DFT results

Task: estimate the DFT-r2SCAN result for ZnAl2Zr7N11 (zinc aluminum zirconium nitride) in No. 8 (wavelength: 555, thickness: 200).
Answer: colour coordinate b* -19, chroma C* 20, integrated solar absorptance A_sol of an optically flat surface 61 %, visible light transmittance of a film 200 nm thick 10 %, photon-energy span of the hyperbolic band 0.19 eV and polarization-dependent reflectance difference (555 nm) 4 points

Q: What does DFT-r2SCAN give for CuGa3P2S2 in No. 6?
A: The ΔEf is -0.58 eV/atom.

Q: What does DFT-r2SCAN give for MnBe2B2 (manganese beryllium boride) in No. 12?
A: The total magnetic moment per atom is 0.00 μB/atom.

Task: estimate the DFT-r2SCAN result for Cs2SnO3 in Cmcm.
Answer: B0 47 GPa

Q: What does DFT-r2SCAN give for Na4Al2TaNbO10 in Pm?
A: The calculated Eg is 2.95 eV.

Task: estimate the DFT-r2SCAN result for the (001) surface of Ta-Nb-Zn-Ga compound TaNbZn4Ga2 in No. 123.
Answer: surface energy 1.78 J/m^2

Q: What does DFT-r2SCAN give for NaGa4SiP3 in No. 8?
A: The ΔEf is -0.34 eV/atom.

Q: What does DFT-HSE06 give for Rb2AuAs in Cmcm?
A: The calculated minimum vertical gap between the valence and conduction bands is 1.56 eV.

Task: estimate the DFT-r2SCAN result for the (20-1) surface of Tl2LuSc5Te10 (thallium lutetium scandium telluride) in No. 12 (remark: perhaps lowered by a distortion).
Answer: surface energy 0.36 J/m^2

Q: What does r2SCANh give for TiGeWO6 in No. 65?
A: The volume per atom is 10.3 Å³/atom.

Q: What does r2SCANh give for NaPbMgInSe4 in Imma?
A: The total magnetic moment per atom is 0.00 μB/atom.

Q: What does r2SCAN+U give for Mg4MnO5 (magnesium manganese oxide) in No. 166?
A: The volume per atom is 9.6 Å³/atom.